Task: estimate the r2SCAN+rVV10 result for a surface N atom (bonded to 2 H, and to O of the adsorbate; accepting an H bond from N, donating an H bond to N; 0.5 Å above the adsorbate-free surface's top heavy atom) beside reacted atomic O (turned into H2NO (with NH2 from the slab, on Ga)) on NH2/H-terminated GaN(10-10) (one NH2 on each top-layer Ga, one H on each top-layer N) (areal coverage of 1.01 per square nanometer) (remark: other products may be lower).
Answer: shortest bond length N-H 1.02 Å, longest bond length N-H 1.03 Å, bond length N-O (to the adsorbate) 1.45 Å, hydrogen-bond length from H to its acceptor (accepted from N) 1.89 Å and hydrogen-bond length from H to its acceptor (donated to N) 2.08 Å

Task: estimate the transition-state theory on HSE06-D3(BJ)//r2SCAN+rVV10 with a ωB97M-V cluster correction result for the etch step (*O)3Si(NH2) + H2O(g) → (*O)3Si(OH) + NH3(g) (H2O replacing NH2) on α-cristobalite SiO2(101) with a surface NH2 density of 4.9 nm⁻² (1.63 nm² supercell) (remark: r2SCAN+rVV10 missed its lab check on barriers; the surface is metastable, as it has a lower form).
Answer: log10 of the rate of crossing the barrier in s⁻¹ (from the gas at 1 Torr, per free site, 25 °C) -15.3, log10 of the rate of crossing the barrier in s⁻¹ (from the gas at 1 Torr, per free site, 250 °C) -8.0, log10 of the rate of crossing the barrier in s⁻¹ (from the gas at 1 Torr, per free site, 600 °C) -4.1, log10 of the rate constant of crossing the barrier in s⁻¹ (from the adsorbed state, 25 °C) -12.9, log10 of the rate constant of crossing the barrier in s⁻¹ (from the adsorbed state, 250 °C) -2.4 and log10 of the rate constant of crossing the barrier in s⁻¹ (from the adsorbed state, 600 °C) 3.2

Q: What does HSE06+D3(BJ)//r2SCAN+rVV10 give for a single Nb adatom on bare rutile TiO2(110) (adsorption only, no surface reaction) (remark: the same calculation in r2SCAN+rVV10 missed its lab check; rests on an intact structure that is metastable against reacting with the surface; the program warned about an electronic state; depends on the slab's thickness)?
A: The binding energy against the free atom (positive if bound) is 4.18 eV.

Q: What does DFT (PBEsol) give for Ti-doped t-Hf0.75Zr0.25O2 (P42/nmc, 3.12% Ti on cation sites) (σ = 0, single SQS configuration, Hf23Zr8TiO64) (remark: the same calculation in r2SCAN+rVV10 missed its lab check; functionals disagree widely)?
A: The mean static permittivity (at fixed strain) is 72.3, the lowest principal static permittivity (at fixed strain) is 18.9, the middle principal static permittivity (at fixed strain) is 98.5 and the highest principal static permittivity (at fixed strain) is 99.5.

Q: What does B2GP-PLYP-D3(BJ)//ωB97X-D3(BJ) give for the gas-phase dissociative electron attachment e⁻ + Co(vtms)(CO)(NO) → Co(vtms)(NO)⁻ + CO (vtms: vinyltrimethylsilane) (remark: not checked against measurements)?
A: The thermochemical threshold energy at 0 K is 0.53 eV.

Q: What does HISS give for the aluminum–vacancy complex (Al_Hf–Vac_O) in baddeleyite-type HfO2 (on O bonded to 3 Hf at 2.08 Å on average, magnetization 1 μB per cell at charge +2 and 0 μB per cell at charge +1, not the lowest-energy form at charge +1)?
A: The mass-weighted displacement ΔQ between the charge states (+2/+1) is 5.15 amu^½ Å and the largest displacement of an atom between the charge states (+2/+1) is 0.50 Å.

Task: estimate the HSE06 ΔSCF on r2SCAN+rVV10 geometries result for a C atom (in C9H17N2Zr; bonded to H, 2 C and Zr; one of 5 alike) of the adsorbed product of the step O-H* + ZrCp(NMe2)3 → O-Zr(C5H5)(NMe2)2* + HNMe2 on amorphous Ta2O5 with a surface OH density of 4.7 nm⁻² (areal coverage of 0.79 per square nanometer) (remark: not checked against measurements; one small patch, and a learned potential made the glass; the surface is metastable, as it has a lower form; the product may have lower forms).
Answer: core-level C 1s binding-energy shift (relative to C bonded to H, 2 C and Zr in gaseous ZrCp(NMe2)3) -0.24 eV

Task: estimate the optB88-vdW//rev-vdW-DF2 result for the surface reaction SiF3N(CH3)2(a) → N(CH3)2(a) + SiF3(a) on ZrSi2(021) terminated by Si (cell with c < a < b) (remark: the same calculation in rev-vdW-DF2 missed its lab check; DFT didn't follow the whole path).
Answer: activation barrier from the adsorbed reactant 0.57 eV and energy of the transition state relative to the gas-phase reactant -0.04 eV

Task: estimate the DD-PBE0 on HSE06 geometries result for manganese substituting for yttrium in bixbyite Y2O3 (charge -1, spin 5/2, on the Y site with 6 O at a mean 2.28 Å, about S6 symmetry, nucleus: Mn with 6 O at 2.30 Å, part of the defect and with the most spin).
Answer: net spin on the atom (in its Voronoi cell) 4.723 electrons

Task: estimate the ωB97M-V//ωB97X-D3(BJ) result for the gas-phase dissociation GaMe2(iPr-amd) → GaMe(iPr-amd) + CH3 (iPr-amd: N,N'-diisopropylacetamidinato) (remark: not checked against measurements).
Answer: bond dissociation energy at 0 K 3.36 eV

Task: estimate the DD-PBE0 on r2SCAN geometries result for an extra Mo atom in borophosphosilicate glass with three B and two P to 14 Si (charge +1, mean over cells) (remark: not checked against measurements; the glass is a bond-switching model; an electronic state is unsure).
Answer: barrier to migrate 10 Å from its lowest site 2.02 eV

Task: estimate the DFT (PBEsol) result for a single Ni adatom on two layers of pseudomorphic Ni on Ru(0001) (remark: it's partly embedded in the top layer; the added element's arrangement is assumed).
Answer: distance to the nearest Ni atom (at its lowest site) 2.22 Å, height above the clean surface's outermost atom (at its lowest site) 0.64 Å, Bader charge (at its lowest site) -0.03 e and magnitude of its Hirshfeld spin moment (at its lowest site) 0.78 μB